Relaxed structures from a DFT study of SiH2Cl2 adsorbed on bare diamond(100), with symmetric dimers (2×1)

They can include metastable forms and reference structures, such as a clean host or a free molecule. Learned potentials proposed many of the starting structures, and made any amorphous part.

A slab (C128Cl2H18Si), relaxed in r2SCAN+rVV10 with the first 64 atoms held:
149
Lattice="10.0616 0 0 0 10.0616 0 0 0 28" pbc="T T F"
H 0.001 0.067 5
H 2.516 0.067 5
H 5.032 0.066 5
H 7.547 0.067 5
H 0.001 2.549 5.038
H 2.516 2.549 5.038
H 5.032 2.549 5.038
H 7.547 2.549 5.038
H 0 5.096 5.001
H 2.516 5.096 5.001
H 5.031 5.096 5.001
H 7.546 5.096 5.001
H 0 7.579 5.038
H 2.516 7.579 5.038
H 5.031 7.579 5.038
H 7.546 7.579 5.038
C 0.001 0.481 6.013
C 2.516 0.481 6.013
C 5.032 0.481 6.013
C 7.547 0.481 6.013
C 0.001 2.103 6.038
C 2.516 2.103 6.038
C 5.032 2.103 6.038
C 7.547 2.103 6.038
C 0.001 5.511 6.014
C 2.516 5.511 6.014
C 5.031 5.511 6.014
C 7.547 5.511 6.014
C 0 7.133 6.038
C 2.516 7.133 6.038
C 5.031 7.133 6.038
C 7.547 7.133 6.038
C 1.258 0.115 6.818
C 3.774 0.115 6.818
C 6.289 0.115 6.818
C 8.805 0.115 6.818
C 1.258 5.146 6.818
C 3.774 5.146 6.818
C 6.289 5.146 6.818
C 8.804 5.146 6.818
C 1.258 2.451 6.853
C 3.774 2.451 6.853
C 6.289 2.451 6.853
C 8.805 2.451 6.853
C 1.258 7.481 6.852
C 3.774 7.481 6.853
C 6.289 7.481 6.853
C 8.804 7.481 6.853
C 1.258 3.819 7.641
C 3.774 3.819 7.641
C 6.289 3.819 7.641
C 8.804 3.819 7.641
C 1.258 8.85 7.641
C 3.774 8.85 7.641
C 6.289 8.85 7.641
C 8.804 8.85 7.641
C 1.258 1.255 7.83
C 3.774 1.255 7.829
C 6.289 1.255 7.83
C 8.805 1.255 7.829
C 1.258 6.286 7.829
C 3.774 6.286 7.83
C 6.289 6.286 7.83
C 8.804 6.286 7.83
C 0.001 3.821 8.565
C 2.516 3.821 8.565
C 5.031 3.821 8.565
C 7.547 3.821 8.565
C 0 8.851 8.565
C 2.516 8.852 8.565
C 5.031 8.851 8.566
C 7.547 8.851 8.565
C 0.001 1.257 8.681
C 2.516 1.257 8.681
C 5.031 1.258 8.682
C 7.547 1.257 8.681
C 0.001 6.288 8.681
C 2.516 6.288 8.681
C 5.031 6.288 8.682
C 7.547 6.288 8.681
C 0.001 2.565 9.438
C 2.516 2.564 9.438
C 5.031 2.565 9.438
C 7.547 2.564 9.438
C 0.001 7.595 9.438
C 2.516 7.596 9.438
C 5.031 7.595 9.438
C 7.547 7.595 9.438
C 0.001 0.014 9.601
C 2.516 0.014 9.601
C 5.031 0.014 9.602
C 7.547 0.014 9.601
C 0.001 5.045 9.601
C 2.516 5.045 9.601
C 5.031 5.045 9.601
C 7.547 5.045 9.6
C 1.258 2.567 10.275
C 3.773 2.567 10.275
C 6.29 2.567 10.275
C 8.804 2.567 10.274
C 1.258 7.597 10.275
C 3.773 7.597 10.275
C 6.289 7.596 10.275
C 8.805 7.596 10.274
C 1.258 0.014 10.544
C 3.774 0.014 10.544
C 6.289 0.013 10.545
C 8.804 0.013 10.543
C 1.258 5.045 10.544
C 3.773 5.045 10.544
C 6.289 5.045 10.543
C 8.805 5.045 10.543
C 1.259 1.377 11.329
C 3.774 1.378 11.329
C 6.289 1.377 11.329
C 8.804 1.378 11.327
C 1.258 6.408 11.329
C 3.774 6.408 11.329
C 6.289 6.408 11.327
C 8.805 6.408 11.327
C 1.258 3.709 11.354
C 3.774 3.709 11.354
C 6.289 3.709 11.351
C 8.805 3.709 11.352
C 1.258 8.739 11.354
C 3.774 8.739 11.354
C 6.289 8.738 11.354
C 8.804 8.738 11.353
C 2.516 1.85 12.012
C 7.547 1.849 12.011
C 0 1.85 12.009
C 5.032 1.853 12.006
C 0 3.225 12.025
C 2.516 3.225 12.025
C 5.032 3.227 12.029
C 7.547 3.225 12.022
C 0 6.88 12.01
C 2.516 6.88 12.01
C 5.031 6.878 12.013
C 7.547 6.878 12.012
C 0 8.254 12.026
C 2.516 8.255 12.027
C 5.032 8.252 12.023
C 7.546 8.252 12.023
H 8.986 0.027 13.985
Cl 6.208 0.019 14.733
Si 8.162 0.499 15.114
H 8.261 1.951 15.33
Cl 8.783 9.59 16.796

A slab (C128Cl2H18Si), relaxed in r2SCAN+rVV10 with the first 64 atoms held:
149
Lattice="10.0616 0 0 0 10.0616 0 0 0 28" pbc="T T F"
H 0.001 0.067 5
H 2.516 0.067 5
H 5.032 0.066 5
H 7.547 0.067 5
H 0.001 2.549 5.038
H 2.516 2.549 5.038
H 5.032 2.549 5.038
H 7.547 2.549 5.038
H 0 5.096 5.001
H 2.516 5.096 5.001
H 5.031 5.096 5.001
H 7.546 5.096 5.001
H 0 7.579 5.038
H 2.516 7.579 5.038
H 5.031 7.579 5.038
H 7.546 7.579 5.038
C 0.001 0.481 6.013
C 2.516 0.481 6.013
C 5.032 0.481 6.013
C 7.547 0.481 6.013
C 0.001 2.103 6.038
C 2.516 2.103 6.038
C 5.032 2.103 6.038
C 7.547 2.103 6.038
C 0.001 5.511 6.014
C 2.516 5.511 6.014
C 5.031 5.511 6.014
C 7.547 5.511 6.014
C 0 7.133 6.038
C 2.516 7.133 6.038
C 5.031 7.133 6.038
C 7.547 7.133 6.038
C 1.258 0.115 6.818
C 3.774 0.115 6.818
C 6.289 0.115 6.818
C 8.805 0.115 6.818
C 1.258 5.146 6.818
C 3.774 5.146 6.818
C 6.289 5.146 6.818
C 8.804 5.146 6.818
C 1.258 2.451 6.853
C 3.774 2.451 6.853
C 6.289 2.451 6.853
C 8.805 2.451 6.853
C 1.258 7.481 6.852
C 3.774 7.481 6.853
C 6.289 7.481 6.853
C 8.804 7.481 6.853
C 1.258 3.819 7.641
C 3.774 3.819 7.641
C 6.289 3.819 7.641
C 8.804 3.819 7.641
C 1.258 8.85 7.641
C 3.774 8.85 7.641
C 6.289 8.85 7.641
C 8.804 8.85 7.641
C 1.258 1.255 7.83
C 3.774 1.255 7.829
C 6.289 1.255 7.83
C 8.805 1.255 7.829
C 1.258 6.286 7.829
C 3.774 6.286 7.83
C 6.289 6.286 7.83
C 8.804 6.286 7.83
C 0.001 3.821 8.565
C 2.516 3.821 8.565
C 5.031 3.821 8.565
C 7.547 3.821 8.565
C 0 8.851 8.566
C 2.516 8.852 8.565
C 5.031 8.852 8.566
C 7.547 8.852 8.566
C 0.001 1.258 8.682
C 2.516 1.257 8.681
C 5.031 1.258 8.682
C 7.547 1.257 8.681
C 0.001 6.288 8.681
C 2.516 6.288 8.681
C 5.031 6.288 8.681
C 7.547 6.288 8.681
C 0.001 2.565 9.438
C 2.516 2.564 9.438
C 5.031 2.565 9.438
C 7.547 2.564 9.438
C 0.001 7.595 9.438
C 2.516 7.596 9.438
C 5.031 7.595 9.438
C 7.547 7.596 9.438
C 0.001 0.014 9.601
C 2.516 0.014 9.601
C 5.031 0.014 9.602
C 7.547 0.014 9.601
C 0.001 5.045 9.6
C 2.516 5.045 9.601
C 5.031 5.045 9.601
C 7.547 5.045 9.6
C 1.259 2.568 10.275
C 3.773 2.567 10.275
C 6.289 2.567 10.274
C 8.804 2.568 10.274
C 1.259 7.596 10.275
C 3.773 7.597 10.275
C 6.289 7.596 10.275
C 8.804 7.596 10.275
C 1.258 0.014 10.544
C 3.774 0.014 10.545
C 6.289 0.014 10.545
C 8.805 0.014 10.545
C 1.259 5.045 10.543
C 3.773 5.045 10.543
C 6.289 5.045 10.543
C 8.804 5.045 10.542
C 1.258 1.378 11.329
C 3.773 1.378 11.33
C 6.289 1.378 11.329
C 8.805 1.378 11.328
C 1.258 6.408 11.328
C 3.774 6.408 11.328
C 6.289 6.408 11.327
C 8.805 6.408 11.326
C 1.258 3.709 11.353
C 3.774 3.709 11.353
C 6.289 3.709 11.351
C 8.805 3.709 11.351
C 1.258 8.738 11.354
C 3.774 8.739 11.354
C 6.29 8.739 11.355
C 8.804 8.738 11.354
C 0 1.855 12.005
C 2.516 1.851 12.012
C 5.032 1.854 12.006
C 7.547 1.851 12.01
C 0 3.228 12.029
C 2.516 3.226 12.025
C 5.032 3.228 12.029
C 7.547 3.226 12.022
C 0.001 6.877 12.012
C 2.516 6.88 12.01
C 5.031 6.878 12.011
C 7.547 6.877 12.013
C 0 8.251 12.022
C 2.516 8.254 12.027
C 5.032 8.252 12.024
C 7.547 8.251 12.023
Cl 6.049 0.022 14.746
Cl 9.39 0.006 14.755
H 7.73 2.311 15.247
Si 7.721 0.873 15.558
H 7.716 0.595 17.004

A slab (C128Cl2H18Si), relaxed in r2SCAN+rVV10 with the first 64 atoms held:
149
Lattice="10.0616 0 0 0 10.0616 0 0 0 28" pbc="T T F"
H 0.001 0.067 5
H 2.516 0.067 5
H 5.032 0.066 5
H 7.547 0.067 5
H 0.001 2.549 5.038
H 2.516 2.549 5.038
H 5.032 2.549 5.038
H 7.547 2.549 5.038
H 0 5.096 5.001
H 2.516 5.096 5.001
H 5.031 5.096 5.001
H 7.546 5.096 5.001
H 0 7.579 5.038
H 2.516 7.579 5.038
H 5.031 7.579 5.038
H 7.546 7.579 5.038
C 0.001 0.481 6.013
C 2.516 0.481 6.013
C 5.032 0.481 6.013
C 7.547 0.481 6.013
C 0.001 2.103 6.038
C 2.516 2.103 6.038
C 5.032 2.103 6.038
C 7.547 2.103 6.038
C 0.001 5.511 6.014
C 2.516 5.511 6.014
C 5.031 5.511 6.014
C 7.547 5.511 6.014
C 0 7.133 6.038
C 2.516 7.133 6.038
C 5.031 7.133 6.038
C 7.547 7.133 6.038
C 1.258 0.115 6.818
C 3.774 0.115 6.818
C 6.289 0.115 6.818
C 8.805 0.115 6.818
C 1.258 5.146 6.818
C 3.774 5.146 6.818
C 6.289 5.146 6.818
C 8.804 5.146 6.818
C 1.258 2.451 6.853
C 3.774 2.451 6.853
C 6.289 2.451 6.853
C 8.805 2.451 6.853
C 1.258 7.481 6.852
C 3.774 7.481 6.853
C 6.289 7.481 6.853
C 8.804 7.481 6.853
C 1.258 3.819 7.641
C 3.774 3.819 7.641
C 6.289 3.819 7.641
C 8.804 3.819 7.641
C 1.258 8.85 7.641
C 3.774 8.85 7.641
C 6.289 8.85 7.641
C 8.804 8.85 7.641
C 1.258 1.255 7.83
C 3.774 1.255 7.829
C 6.289 1.255 7.83
C 8.805 1.255 7.829
C 1.258 6.286 7.829
C 3.774 6.286 7.83
C 6.289 6.286 7.83
C 8.804 6.286 7.83
C 0 3.821 8.565
C 2.516 3.821 8.565
C 5.031 3.821 8.565
C 7.546 3.821 8.565
C 0 8.851 8.566
C 2.516 8.851 8.565
C 5.031 8.852 8.566
C 7.546 8.852 8.566
C 0.001 1.257 8.681
C 2.516 1.258 8.681
C 5.031 1.257 8.682
C 7.547 1.258 8.681
C 0 6.288 8.681
C 2.516 6.288 8.681
C 5.031 6.288 8.682
C 7.546 6.288 8.681
C 0 2.564 9.438
C 2.516 2.565 9.438
C 5.031 2.564 9.438
C 7.547 2.565 9.438
C 0.001 7.595 9.438
C 2.516 7.595 9.438
C 5.031 7.596 9.438
C 7.547 7.595 9.438
C 0 0.014 9.601
C 2.516 0.014 9.601
C 5.031 0.014 9.602
C 7.547 0.014 9.602
C 0.001 5.045 9.6
C 2.516 5.045 9.6
C 5.031 5.045 9.601
C 7.546 5.045 9.601
C 1.258 2.567 10.274
C 3.774 2.567 10.275
C 6.289 2.567 10.275
C 8.805 2.568 10.274
C 1.258 7.596 10.275
C 3.774 7.597 10.275
C 6.289 7.597 10.275
C 8.805 7.596 10.275
C 1.258 0.014 10.545
C 3.773 0.014 10.544
C 6.289 0.014 10.545
C 8.804 0.014 10.545
C 1.258 5.045 10.542
C 3.774 5.045 10.543
C 6.289 5.045 10.543
C 8.805 5.045 10.543
C 1.258 1.378 11.329
C 3.774 1.378 11.33
C 6.289 1.378 11.33
C 8.804 1.378 11.329
C 1.258 6.408 11.326
C 3.774 6.408 11.328
C 6.289 6.408 11.328
C 8.804 6.408 11.327
C 1.259 3.709 11.351
C 3.773 3.709 11.353
C 6.289 3.709 11.353
C 8.804 3.709 11.351
C 1.258 8.738 11.354
C 3.774 8.739 11.354
C 6.289 8.739 11.354
C 8.805 8.738 11.354
C 0.001 1.851 12.01
C 2.515 1.854 12.006
C 5.031 1.851 12.012
C 7.547 1.854 12.005
C 0.001 3.226 12.022
C 2.516 3.228 12.029
C 5.031 3.225 12.025
C 7.547 3.228 12.029
C 0.001 6.877 12.013
C 2.516 6.878 12.012
C 5.031 6.88 12.01
C 7.547 6.877 12.012
C 0.001 8.251 12.023
C 2.515 8.252 12.023
C 5.031 8.255 12.027
C 7.547 8.251 12.022
Cl 1.61 0.009 14.743
Cl 8.331 0.006 14.756
H 10.001 2.304 15.252
Si 10.004 0.865 15.559
H 10.009 0.583 17.005

A slab (C128Cl2H18Si), relaxed in r2SCAN+rVV10 with the first 64 atoms held:
149
Lattice="10.0616 0 0 0 10.0616 0 0 0 28" pbc="T T F"
H 0.001 0.067 5
H 2.516 0.067 5
H 5.032 0.066 5
H 7.547 0.067 5
H 0.001 2.549 5.038
H 2.516 2.549 5.038
H 5.032 2.549 5.038
H 7.547 2.549 5.038
H 0 5.096 5.001
H 2.516 5.096 5.001
H 5.031 5.096 5.001
H 7.546 5.096 5.001
H 0 7.579 5.038
H 2.516 7.579 5.038
H 5.031 7.579 5.038
H 7.546 7.579 5.038
C 0.001 0.481 6.013
C 2.516 0.481 6.013
C 5.032 0.481 6.013
C 7.547 0.481 6.013
C 0.001 2.103 6.038
C 2.516 2.103 6.038
C 5.032 2.103 6.038
C 7.547 2.103 6.038
C 0.001 5.511 6.014
C 2.516 5.511 6.014
C 5.031 5.511 6.014
C 7.547 5.511 6.014
C 0 7.133 6.038
C 2.516 7.133 6.038
C 5.031 7.133 6.038
C 7.547 7.133 6.038
C 1.258 0.115 6.818
C 3.774 0.115 6.818
C 6.289 0.115 6.818
C 8.805 0.115 6.818
C 1.258 5.146 6.818
C 3.774 5.146 6.818
C 6.289 5.146 6.818
C 8.804 5.146 6.818
C 1.258 2.451 6.853
C 3.774 2.451 6.853
C 6.289 2.451 6.853
C 8.805 2.451 6.853
C 1.258 7.481 6.852
C 3.774 7.481 6.853
C 6.289 7.481 6.853
C 8.804 7.481 6.853
C 1.258 3.819 7.641
C 3.774 3.819 7.641
C 6.289 3.819 7.641
C 8.804 3.819 7.641
C 1.258 8.85 7.641
C 3.774 8.85 7.641
C 6.289 8.85 7.641
C 8.804 8.85 7.641
C 1.258 1.255 7.83
C 3.774 1.255 7.829
C 6.289 1.255 7.83
C 8.805 1.255 7.829
C 1.258 6.286 7.829
C 3.774 6.286 7.83
C 6.289 6.286 7.83
C 8.804 6.286 7.83
C 0 3.821 8.565
C 2.516 3.821 8.565
C 5.031 3.821 8.565
C 7.547 3.821 8.565
C 0 8.851 8.565
C 2.516 8.852 8.565
C 5.031 8.852 8.565
C 7.547 8.852 8.565
C 0.001 1.258 8.682
C 2.516 1.257 8.681
C 5.031 1.257 8.681
C 7.547 1.258 8.681
C 0.001 6.288 8.681
C 2.516 6.288 8.681
C 5.031 6.288 8.681
C 7.547 6.288 8.681
C 0.001 2.565 9.438
C 2.516 2.564 9.438
C 5.031 2.565 9.438
C 7.547 2.564 9.438
C 0.001 7.595 9.438
C 2.516 7.596 9.438
C 5.031 7.595 9.438
C 7.547 7.596 9.438
C 0 0.014 9.601
C 2.516 0.014 9.601
C 5.031 0.014 9.601
C 7.547 0.014 9.601
C 0.001 5.045 9.601
C 2.516 5.045 9.601
C 5.031 5.045 9.601
C 7.547 5.045 9.6
C 1.258 2.567 10.275
C 3.774 2.567 10.274
C 6.289 2.567 10.274
C 8.804 2.567 10.275
C 1.258 7.597 10.275
C 3.773 7.597 10.275
C 6.289 7.597 10.274
C 8.804 7.597 10.275
C 1.258 0.014 10.544
C 3.773 0.014 10.544
C 6.289 0.014 10.543
C 8.804 0.014 10.544
C 1.258 5.045 10.544
C 3.773 5.045 10.543
C 6.289 5.045 10.543
C 8.804 5.045 10.543
C 1.258 1.378 11.329
C 3.773 1.377 11.328
C 6.289 1.378 11.327
C 8.804 1.377 11.329
C 1.258 6.408 11.329
C 3.773 6.408 11.329
C 6.289 6.408 11.327
C 8.805 6.408 11.327
C 1.258 3.709 11.353
C 3.773 3.709 11.353
C 6.289 3.709 11.352
C 8.805 3.708 11.352
C 1.258 8.739 11.354
C 3.773 8.739 11.353
C 6.289 8.738 11.352
C 8.804 8.739 11.354
C 2.516 1.849 12.011
C 0 1.852 12.008
C 5.032 1.85 12.009
C 7.547 1.852 12.008
C 0 3.226 12.027
C 2.516 3.224 12.025
C 5.031 3.225 12.025
C 7.546 3.226 12.027
C 0 6.879 12.013
C 2.516 6.88 12.01
C 5.031 6.88 12.01
C 7.547 6.88 12.009
C 0 8.252 12.023
C 2.516 8.255 12.027
C 5.031 8.255 12.025
C 7.547 8.254 12.025
H 5.988 0.038 13.966
Cl 8.755 0.024 14.77
Si 6.765 9.862 15.197
Cl 6.39 7.965 15.84
H 6.419 0.747 16.27

A slab (C128Cl2H18Si), relaxed in r2SCAN+rVV10 with the first 64 atoms held:
149
Lattice="10.0616 0 0 0 10.0616 0 0 0 28" pbc="T T F"
H 0.001 0.067 5
H 2.516 0.067 5
H 5.032 0.066 5
H 7.547 0.067 5
H 0.001 2.549 5.038
H 2.516 2.549 5.038
H 5.032 2.549 5.038
H 7.547 2.549 5.038
H 0 5.096 5.001
H 2.516 5.096 5.001
H 5.031 5.096 5.001
H 7.546 5.096 5.001
H 0 7.579 5.038
H 2.516 7.579 5.038
H 5.031 7.579 5.038
H 7.546 7.579 5.038
C 0.001 0.481 6.013
C 2.516 0.481 6.013
C 5.032 0.481 6.013
C 7.547 0.481 6.013
C 0.001 2.103 6.038
C 2.516 2.103 6.038
C 5.032 2.103 6.038
C 7.547 2.103 6.038
C 0.001 5.511 6.014
C 2.516 5.511 6.014
C 5.031 5.511 6.014
C 7.547 5.511 6.014
C 0 7.133 6.038
C 2.516 7.133 6.038
C 5.031 7.133 6.038
C 7.547 7.133 6.038
C 1.258 0.115 6.818
C 3.774 0.115 6.818
C 6.289 0.115 6.818
C 8.805 0.115 6.818
C 1.258 5.146 6.818
C 3.774 5.146 6.818
C 6.289 5.146 6.818
C 8.804 5.146 6.818
C 1.258 2.451 6.853
C 3.774 2.451 6.853
C 6.289 2.451 6.853
C 8.805 2.451 6.853
C 1.258 7.481 6.852
C 3.774 7.481 6.853
C 6.289 7.481 6.853
C 8.804 7.481 6.853
C 1.258 3.819 7.641
C 3.774 3.819 7.641
C 6.289 3.819 7.641
C 8.804 3.819 7.641
C 1.258 8.85 7.641
C 3.774 8.85 7.641
C 6.289 8.85 7.641
C 8.804 8.85 7.641
C 1.258 1.255 7.83
C 3.774 1.255 7.829
C 6.289 1.255 7.83
C 8.805 1.255 7.829
C 1.258 6.286 7.829
C 3.774 6.286 7.83
C 6.289 6.286 7.83
C 8.804 6.286 7.83
C 0 3.821 8.565
C 2.516 3.821 8.565
C 5.031 3.821 8.565
C 7.547 3.821 8.564
C 5.035 8.85 8.57
C 7.547 8.85 8.564
C 10.059 8.85 8.57
C 2.516 8.852 8.564
C 0.001 1.258 8.679
C 2.516 1.258 8.68
C 5.031 1.257 8.679
C 7.547 1.258 8.677
C 2.516 6.288 8.681
C 5.034 6.29 8.686
C 7.547 6.289 8.681
C 10.06 6.29 8.685
C 0.001 2.564 9.436
C 2.516 2.565 9.437
C 5.031 2.564 9.436
C 7.547 2.564 9.435
C 2.516 7.595 9.436
C 7.547 7.592 9.44
C 5.042 7.593 9.453
C 10.051 7.593 9.453
C 0 0.015 9.596
C 2.516 0.014 9.598
C 5.032 0.015 9.596
C 7.547 0.015 9.591
C 0 5.045 9.601
C 2.516 5.045 9.601
C 5.032 5.045 9.601
C 7.547 5.044 9.598
C 1.259 2.565 10.273
C 3.773 2.565 10.273
C 6.289 2.563 10.27
C 8.804 2.563 10.27
C 1.257 7.599 10.275
C 3.774 7.599 10.275
C 6.317 7.597 10.3
C 8.776 7.596 10.3
C 1.258 0.015 10.539
C 3.773 0.015 10.539
C 6.289 0.014 10.529
C 8.804 0.014 10.529
C 1.258 5.045 10.544
C 3.774 5.045 10.544
C 6.291 5.045 10.54
C 8.803 5.045 10.54
C 1.258 1.376 11.325
C 3.773 1.376 11.325
C 6.289 1.375 11.32
C 8.805 1.375 11.319
C 6.289 3.705 11.349
C 8.804 3.706 11.349
C 1.258 6.41 11.328
C 3.774 6.41 11.328
C 6.306 6.412 11.329
C 8.788 6.412 11.33
C 1.257 8.742 11.348
C 3.775 8.742 11.348
C 6.304 8.741 11.336
C 8.79 8.741 11.336
C 1.258 3.707 11.353
C 3.774 3.707 11.353
C 0 1.842 12.011
C 2.516 1.847 12.007
C 5.032 1.842 12.011
C 7.547 1.843 12.006
C -0.001 3.215 12.015
C 2.516 3.222 12.027
C 5.033 3.215 12.015
C 7.547 3.218 12.02
C 2.516 6.885 12.012
C 5.037 6.891 11.989
C 10.056 6.891 11.989
C 2.516 8.259 12.023
C 5.04 8.267 12.016
C 10.054 8.267 12.016
C 7.546 6.762 12.182
C 7.547 8.4 12.152
H 7.546 8.861 13.139
Si 7.545 6.197 14.004
Cl 5.886 5.094 14.466
Cl 9.201 5.089 14.469
H 7.546 7.366 14.898
